First-principles data

HSE gives an N vacancy with added 2 F near the interface of Si3N4 on the polar faces of GaN (1.4 Å into the GaN from interface 1, the Ga face, (0001), of GaN against Si3N4) (remark: one site in one model; the defect moves or rebonds away from this site; not checked against measurements) a binding energy (positive if bound) relative to 2 separate atoms of interstitial F 4.9 Å into the GaN (Fermi level at the VBM of GaN) of 5.95 eV and a binding energy (positive if bound) relative to 2 separate atoms of interstitial F 4.9 Å into the GaN (Fermi level at mid-gap of GaN) of 8.06 eV.